## Si–N bond rupture upon H2SO4 attack on the silicon nitride model compound Si(NHSiH3)2F-NHSiH3 in aqueous media, 3 further explicit waters, etchant at 1 mol/L, its parts already together, an alternative to the lowest path found, associative path
r2SCAN-D4/SMD//B3LYP-D4 results
remark: this method missed its lab check; ωB97M-V's Si-N barriers are far below those from measured etch rates
ΔG‡(25 °C, largest rise from reactants or any earlier minimum): 39.0 kJ/mol

## HF-aided attack of water that breaks the Ge–Ge bond of the Ge cluster model GeH2(GeH3)-GeH3 in the aqueous phase, 3 further explicit waters, etchant at 1 mol/L, direct path with no adduct
LC-ωPBE-D3(BJ)/SMD//B3LYP-D4 results
remark: this method missed its lab check; ωB97M-V's barriers for Ge and SiGe are far above those from measured etch rates
ΔG‡(25 °C, largest rise from reactants or any earlier minimum): 177.1 kJ/mol
log10 of the reaction rate per bond in 1/s from the Eyring equation at 25 °C with 1 M etchant: -18.2

## Ti-N bond-breaking reaction in wet etching of an oxidized titanium nitride surface (modeled as the cluster Ti(OH)3-NHTi(OH)3) by aqueous H2SO4, 3 further explicit waters, etchant at 1 mol/L, its parts already together, a second alternative to the lowest path found, a path on which the metal first binds the new group
ωB97M-V/C-PCM//B3LYP-D4 results
remark: this method missed its lab check; the metal has fewer neighbors than in many solids, so may react far more easily than its film; the metal may hold too few waters; ωB97M-V's barriers on metals are below measured ones; forms with a further bridge, which can be much lower, were left out
ΔG‡(25 °C, largest rise from reactants or any earlier minimum): 66.9 kJ/mol

## the aqueous oxidation of the Ge-Si bond of Ge(SiH3)(OH)2-SiH3 (a cluster model of SiGe) by H2O2, 4 further explicit waters, etchant at 1 mol/L, multistep oxidation
LC-ωPBE-D3(BJ)/SMD//B3LYP-D4 results
remark: this method missed its lab check; ωB97M-V's barriers for Ge and SiGe are far above those from measured etch rates
ΔG‡(25 °C, largest rise from reactants or any earlier minimum): 123.0 kJ/mol
log10 of the reaction rate per bond in 1/s from the Eyring equation at 25 °C with 1 M etchant: -8.8

## Si–N bond rupture upon H3PO4 attack on the silicon nitride model compound Si(NH2)3-NH2 in aqueous media, 3 further explicit waters, etchant at 1 mol/L, an alternative to the lowest path found, associative path
DLPNO-CCSD(T)/CBS//B3LYP-D4 plus ωB97M-V/SMD solvation results
remark: this method missed its lab check; ωB97M-V's Si-N barriers are far below those from measured etch rates
ΔG‡(25 °C, largest rise from reactants or any earlier minimum): 47.8 kJ/mol

## aqueous cleavage of the Ga-O bond of Ga(OH)2(H2O)-OZn(OH)(H2O)2 (a cluster model of an oxide of In, Ga, Zn or Sn, such as IGZO or ITO) by oxalic acid, 3 further explicit waters, etchant at 1 mol/L, a path on which the metal first binds the new group
ωB97M-V/C-PCM//B3LYP-D4 results
remark: this method missed its lab check; rough, as its top isn't a saddle; the metal has fewer neighbors than in many solids, so may react far more easily than its film; the metal may hold too few waters; ωB97M-V's barriers on metals are below measured ones; forms with a further bridge, which can be much lower, were left out
ΔG‡(25 °C, largest rise from reactants or any earlier minimum): 37.2 kJ/mol
log10 of the reaction rate per bond in 1/s from the Eyring equation at 25 °C with 1 M etchant: 6.3

## cleavage of the Si–O bond by aqueous F⁻ in the SiF3-OSi(OH)F2 cluster model of SiO2, 3 further explicit waters, etchant at 1 mol/L, an alternative to the lowest path found, associative path
ωB97M-V/SMD//B3LYP-D4 results
remark: this method missed its lab check; rough, as a constrained structure stands in for a saddle; the vibrations don't confirm a saddle
ΔG‡(25 °C, largest rise from reactants or any earlier minimum): 38.9 kJ/mol

## Si–Si bond breaking by HF attack on Si(SiH3)F2-SiH3 in water (cluster model for Si), 6 further explicit waters, etchant at 1 mol/L, associative path
r2SCAN-D4/SMD//B3LYP-D4 results
remark: this method missed its lab check; B3LYP-D4 and ωB97M-V disagree, so the saddle may be misplaced
ΔG‡(25 °C, largest rise from reactants or any earlier minimum): 75.5 kJ/mol
log10 of the reaction rate per bond in 1/s from the Eyring equation at 25 °C with 1 M etchant: -0.4

## the aqueous cleavage of the Si-O bond of Si(OH)3-OSi(OH)3 (a cluster model of SiO2) by F⁻, 2 further explicit waters, etchant at 1 mol/L, associative path
LC-ωPBE-D3(BJ)/SMD//B3LYP-D4 results
remark: this method missed its lab check
ΔG‡(25 °C, largest rise from reactants or any earlier minimum): 64.1 kJ/mol
log10 of the reaction rate per bond in 1/s from the Eyring equation at 25 °C with 1 M etchant: 1.6

## aqueous cleavage of the Si-O bond of Si(OH)3-OH by F⁻ with NH4⁺, 3 further explicit waters, etchant at 1 mol/L, its parts already together, associative path
r2SCAN-D4/SMD//B3LYP-D4 results
remark: this method missed its lab check
ΔG‡(25 °C, largest rise from reactants or any earlier minimum): 50.3 kJ/mol
log10 of the Eyring rate constant per bond (s⁻¹) at 25 °C and 1 M preassociated etchant: 4.0

## the aqueous cleavage of the Si-Si bond of SiH2(SiH3)-SiH3 (a cluster model of silicon) by water (helped by HF), 3 further explicit waters, etchant at 1 mol/L, direct path with no adduct
LC-ωPBE-D3(BJ)/SMD//B3LYP-D4 results
remark: this method missed its lab check
ΔG‡(25 °C, largest rise from reactants or any earlier minimum): 150.5 kJ/mol
log10 of the reaction rate per bond in 1/s from the Eyring equation at 25 °C with 1 M etchant: -13.6

## splitting of the SiH-Si bond by OH⁻ at a (111)-type corner atom of a water-solvated ten-atom silicon cage with dangling bonds saturated by hydrogen, 3 further explicit waters, etchant at 1 mol/L, direct path with no adduct
ωB97M-V/SMD//B3LYP-D4 results
remark: this method missed its lab check
ΔG‡(25 °C, largest rise from reactants or any earlier minimum): 67.3 kJ/mol
log10 of the reaction rate per bond in 1/s from the Eyring equation at 25 °C with 1 M etchant: 1.0
decimal logarithm of the second-order Eyring rate coefficient per bond in dm³ mol⁻¹ s⁻¹ at 25 °C and infinite dilution: 1.0

## H3PO4 attack on SiF3-F with Si–F cleavage in water, 3 further explicit waters, etchant at 1 mol/L, associative path
ωB97M-V/C-PCM//B3LYP-D4 results
remark: this method missed its lab check
ΔG‡(25 °C, largest rise from reactants or any earlier minimum): 55.7 kJ/mol
log10 of the reaction rate per bond in 1/s from the Eyring equation at 25 °C with 1 M etchant: 3.0

## the aqueous cleavage of the Si-H bond of Si(AsH2)(SiH3)(OH)-H (a cluster model of silicon with arsenic) by OH⁻, 3 further explicit waters, etchant at 1 mol/L, an alternative to the lowest path found, associative path
r2SCAN-D4/SMD//B3LYP-D4 results
remark: this method missed its lab check
ΔG‡(25 °C, largest rise from reactants or any earlier minimum): 53.5 kJ/mol

## the aqueous cleavage of the Si-O bond of Si(OH)3-OSi(OH)3 (a cluster model of SiO2) by OH⁻, 6 further explicit waters, etchant at 1 mol/L, an alternative to the lowest path found, associative path
ωB97M-V/C-PCM//B3LYP-D4 results
remark: this method missed its lab check
ΔG‡(25 °C, largest rise from reactants or any earlier minimum): 69.2 kJ/mol

## Si–N bond cleavage in the silicon nitride cluster model Si(OH)3-NHSiH3 by HF with H3PO4 in aqueous solution, 3 further explicit waters, etchant at 1 mol/L, its parts already together, associative path
ωB97M-V/C-PCM//B3LYP-D4 results
remark: this method missed its lab check; ωB97M-V's Si-N barriers are far below those from measured etch rates
ΔG‡(25 °C, largest rise from reactants or any earlier minimum): 49.1 kJ/mol
log10 of the Eyring rate constant per bond (s⁻¹) at 25 °C and 1 M preassociated etchant: 4.2